Computed values

Mg2PdPt in Fm-3m | r2SCAN | colour CIELAB (L*) 85 | colour CIELAB (a*) -1 | colour CIELAB (b*) 9 | colour CIELAB (C*) 9
Nb2PdTe4 in C2/m | r2SCAN | states at Fermi level with spin-orbit coupling 0.58 per eV per atom
Ca3Pt9B2As in P-3m1 | r2SCAN | nearest neighbours (Pt–B) 2.08 Å | nearest neighbours (Pt–As) 2.51 Å | nearest neighbours (Ca–Pt) 2.88 Å
Ba3Ga4 in Immm | r2SCAN | magnetisation 0.015 T | spin polarisation at Fermi level 9 %
Ba2Ag2In in C2/m | r2SCAN | states at the Fermi level 0.53 per eV per atom
SrYPt2P2 in P-3m1 | r2SCAN | electrons per atom (filled shells, Y 4d) 1.9 | band centre from the Fermi level (filled shells, Y 4d) -3.27 eV | electrons per atom (filled shells, Pt 5d) 9.1 | band centre from the Fermi level (filled shells, Pt 5d) -3.71 eV | electrons per atom (filled shells, P 3p) 4.0 | band centre from the Fermi level (filled shells, P 3p) -3.73 eV
Y2Zn5Ga3 in Ibam | r2SCAN | mean Bader basin volume (Y) 16.7 Å³ | mean Bader basin volume (Zn) 17.1 Å³ | mean Bader basin volume (Ga) 19.9 Å³
Ca2Fe(BO3)2 in C2/m | HSE06 | calculated least direct gap 3.80 eV
SrNi2Si3 in Cmcm | r2SCAN | mean Bader charge (Sr) 1.28 e | mean Bader charge (Ni) -0.50 e | mean Bader charge (Si) -0.09 e
Ba5In2As in I4/mcm | r2SCAN | bulk modulus 22 GPa
K3GdBr6 in C2 | r2SCAN+rVV10 | energy above hull 60 meV/atom | cohesive energy 3.61 eV/atom | density 3.24 g/cm³
Ti4AsSe5 in C2/m | HSE06 | sizes of the largest moments within atomic spheres (Ti) 0.78 μB